We ran r2SCAN+rVV10 on Co₆Ge₅Al (Cmmm, no. 65) and found that its net magnetic moment μ is 0.43 μB per atom.
When Au₆Pd₂Ru (Immm, no. 71) is calculated with DFT (PBEsol) (remark: doubtful), the net magnetic moment μ is 0.23 μB per atom.
When Mn₂GeBr₆ (P-31m, no. 162) (P-31m chemical order, 67% hetero-pairs) is calculated with DFT-LDA, the net magnetic moment μ is 1.11 μB per atom.
When VTe₅ (Cmcm, no. 63) is calculated with DFT (PBEsol), the net magnetic moment μ is 0.16 μB per atom.
When FePt2Ni (P4/mmm) is calculated with r2SCAN-L, the net magnetic moment μ is 1.21 μB per atom.
We ran HSE06 hybrid DFT on CuAg₂FeO₄ (P2/m, no. 10) (under +6.75% shear between [010] and [001]) (remark: doubtful) and found that its net magnetic moment μ is 0.12 μB per atom.
We ran r2SCAN meta-GGA on SnNi₅ (C2/m, no. 12) (alternating spin-up and spin-down (010) planes) and found that its net magnetic moment μ is 0.00 μB per atom.
We ran r2SCAN meta-GGA on HoSH (P-6m2) (on the lattice of HoSeH) and found that its net magnetic moment μ is 1.32 μB per atom.
We ran DFT (PBEsol) on Heusler FeCo2Ge (Fm-3m) (+2% biaxial strain in the (001) plane) and found that its net magnetic moment μ is 1.33 μB per atom. As measured, unstrained FeCo2Ge (Fm-3m) has a saturation moment per atom of 1.39 μB (at 4.2 or 5 K).
When Co₂SrBaO₆ (P4/mmm, no. 123) (initial space group P4/m) is calculated with r2SCAN meta-GGA, the net magnetic moment μ is 0.59 μB per atom.
We ran DFT (PBEsol) on MnN2O2 (P-3m1) and found that its net magnetic moment μ is 0.60 μB per atom.
When Mn4Hg2SeTe5 (Cm) (on the lattice of Cd4Hg2SeTe5) is calculated with HSE06 hybrid DFT, the net magnetic moment μ is 1.67 μB per atom.
We ran rMS-RPBEl on ZnRu₉Fe₂ (P4/mmm, no. 123) and found that its net magnetic moment μ is 0.17 μB per atom.
When B2 MnNi (Pm-3m, no. 221) is calculated with r2SCAN meta-GGA, the net magnetic moment μ is 2.42 μB per atom.
When NpSi₃ (P4/mmm, no. 123) (under biaxial strain of +2.4% in the (001) plane) is calculated with HSE06 hybrid DFT, the net magnetic moment μ is 0.00 μB per atom.
When ScCr2Ge2 (I4/mmm) (-1% biaxial strain in the (001) plane) is calculated with r2SCAN meta-GGA, the net magnetic moment μ is 0.00 μB per atom.
When TaVSe₄ (P2/c, no. 13) is calculated with r2SCAN meta-GGA, the net magnetic moment μ is 0.33 μB per atom.
When CuSnO2 (C2/m) (-4.5% biaxial strain in the (010) plane, other dimensions held) is calculated with HSE06+D3(BJ), the net magnetic moment μ is 0.00 μB per atom.
We ran r2SCAN meta-GGA on Co₃Si₂ (P4/mmm, no. 123) (in the Co₃Al₂ lattice) and found that its net magnetic moment μ is 0.66 μB per atom.
When cubic Ti₂MgO₄ is calculated with DFT (PBEsol), the net magnetic moment μ is 0.05 μB per atom.
We ran DFT (PBEsol) on Ti2TaNbO8 (Pnc2) (at 12 GPa) and found that its net magnetic moment μ is 0.10 μB per atom.
When IrNiCo₄Ti₂ (P4/mmm, no. 123) (in the Ti₂Co₄IrPt lattice) is calculated with r2SCAN meta-GGA (remark: doubtful), the net magnetic moment μ is 0.56 μB per atom.
We ran vdW-DF2 on Sn₃Au₃CoIn₂ (P3m1, no. 156) (in the In₂AgAu₃Sn₃ lattice) and found that its net magnetic moment μ is 0.19 μB per atom.
When MoCo₆Nb (P4/mmm, no. 123) is calculated with optB86b-vdW, the net magnetic moment μ is 0.40 μB per atom.